Calculated properties

With PBEsol+SOC, we obtain for rhombohedral Ir3Co (space group R-3m, #166) a density of states within about 0.2 eV of the Fermi level of 1.051 states/eV per atom, a largest spin moment on one atom of 1.466 μB and a largest orbital moment on one atom, in size of 0.086 μB. Calculations on monoclinic Sc3Se2S2 (space group C2/m, #12) with LDA yield a density of states within about 0.2 eV of the Fermi level of 0.305 states/eV per atom.